Simulation summary

formula	space group	case	functional	remark	result
monoclinic BaCa4Te3Se2	Cm	+1.2% biaxial strain parallel to (010)	PBEsol	doubtful	me* 0.37 m₀
tetragonal CdNiOS	P4/nmm	-	CHGNet 0.3.0 (machine-learned potential)	-	mean atomic volume 16 A^3/atom